[r2SCAN+rVV10] FeCoB2 (#11): net magnetic moment = 0.31 μB per atom
[GGA-PBEsol] TiMo2CrB4 (#38), +1% biaxial strain parallel to (100): net magnetic moment = 0.08 μB per atom